Calculated properties

formula & space group & case & functional & remark & result \\
\hline
BaLa$_2$O$_4$ & Pnma & N on the O site ($\mathrm{N_{O}}$), crystallographic site 4c, frac. coords. [0.29, 0.25, 0.82] & r2SCAN with HSE06 band edges & - & emission width at 300 K (electron capture at charge 0) 0.58 eV \\
wolframite-type scandium tantalate & - & F on the O site ($\mathrm{F_{O}}$), 4g site at (0.24, 0.12, 0.59) & r2SCAN with HSE06 band edges & - & emission width at 300 K (hole capture at charge 0) 0.70 eV \\
β-Si3N4 & P63/m & P on N's site, site 6h at 0.33 0.3 0.25 & r2SCAN with HSE06 band edges & further charges may be stable & emission width at 300 K (electron capture at charge +1) 0.71 eV \\
MgCdO$_2$ & R3m & Li on the Mg site ($\mathrm{Li_{Mg}}$) & r2SCAN with HSE06 band edges & further charges may be stable & emission width at 300 K (electron capture at charge 0) 0.54 eV \\
CaMg$_3$GeN$_4$ & Cm & Ca vacancy ($\mathrm{V_{Ca}}$) & r2SCAN with HSE06 band edges & - & emission width at 300 K (electron capture at charge -1) 0.42 eV \\
4H-silicon carbide & - & Cr interstitial ($\mathrm{Cr_{i}}$) & DD-RSH-CAM & - & emission width at 300 K (electron capture at charge +2) 0.46 eV \\
cinnabar-type mercuric telluride & - & Hg on the Te site ($\mathrm{Hg_{Te}}$) & r2SCAN+rVV10 with HSE06 band edges & - & emission width at 300 K (hole capture at charge -2) 0.23 eV \\
Ag$_3$BiS$_3$ & P2$_1$/c & S vacancy ($\mathrm{V_{S}}$), Wyckoff 4e, x = 0.44, y = 0.66, z = 0.6 & r2SCAN with HSE06 band edges & further charges may be stable & emission width at 300 K (hole capture at charge -2) 0.33 eV \\